Calculations on the (110) surface of CoSbS [P213] (no spin) with DFT-r2SCAN (remark: may be polar) yield a surface energy γ of 1.19 J m-2.
With DFT-r2SCAN, we obtain for the (1 1 0) surface plane of Sr<sub>3</sub>ZnAl<sub>4</sub> [Pmmn] a surface energy γ of 0.69 J m-2.
Calculations on the (1 0 1) surface plane of SmCuSb<sub>2</sub> [P4/nmm] with DFT-PBEsol yield a surface energy γ of 0.90 J m-2.
With r2SCAN+U, we obtain for the (1 0 -1) surface plane of Li<sub>2</sub>NiMn(PO<sub>4</sub>)<sub>2</sub> [P2<sub>1</sub>/m] a surface energy γ of 0.77 J m-2.
Calculations on the (12-31) surface of La3Zn3Ge2SbO14 [P321] with DFT-r2SCAN (remark: perhaps lowered by a distortion) yield a surface energy γ of 1.11 J m-2.
With DFT-r2SCAN, we obtain for the (3 0 1) surface plane of Hf<sub>4</sub>Al<sub>5</sub> [I4/mmm] a surface energy γ of 1.75 J m-2.
With r2SCAN+rVV10, we obtain for the (11-20) surface of corundum-type In2O3 [R-3c] a surface energy γ of 1.74 J m-2.
Calculations on the (1 0 0) surface plane of Mg<sub>2</sub>Ge<sub>2</sub>SbP<sub>3</sub> [C2] with DFT-r2SCAN yield a surface energy γ of 0.72 J m-2.
With r2SCAN+rVV10, we obtain for the (01-12) surface plane of A-type Nd<sub>2</sub>O<sub>3</sub> a surface energy γ of 1.27 J m-2.
With DFT-r2SCAN, we obtain for the (1 1 -3) surface plane of CaLaMgTaO<sub>6</sub> [Pc] a surface energy γ of 1.41 J m-2.
With r2SCAN+rVV10, we obtain for the (101) surface of defect chalcopyrite ZnGa2Se4 [I-4] a surface energy γ of 0.62 J m-2.
Calculations on the (2 1 0) surface plane of Ta<sub>4</sub>FeGa [P4/mcc] with DFT-r2SCAN yield a surface energy γ of 2.78 J m-2.
Calculations on the (0001) surface of Bi2InTe4 [R-3m] with r2SCAN+rVV10 yield a surface energy γ of 0.17 J m-2.
Calculations on the (011) surface of GeSi3O8 [Immm] with DFT-r2SCAN yield a surface energy γ of 1.27 J m-2.
With DFT-r2SCAN, we obtain for the (11-21) surface plane of SrGe<sub>4</sub>O<sub>9</sub> [P321] a surface energy γ of 0.86 J m-2.
With DFT-r2SCAN, we obtain for the (1 3 1) surface plane of Ta<sub>3</sub>SiC [Cmcm] a surface energy γ of 2.46 J m-2.